Calculated properties

According to GGA-PBE, Cs4NiAg2O2 [I4/mmm] has a largest atom-resolved magnetic moment of 1.18 Bohr magnetons, a μ_0M_s of 0.00 T and an energy of the lowest non-ferromagnetic order relative to the ferromagnetic state of -2 meV per magnetic atom.

At the r2SCAN+rVV10 level, monoclinic BaFe<sub>2</sub>Te<sub>3</sub> [#6] shows a largest atom-resolved magnetic moment of 3.19 Bohr magnetons, a μ_0M_s of 0.00 T and an energy of the lowest non-ferromagnetic order relative to the ferromagnetic state of -128 meV per magnetic atom.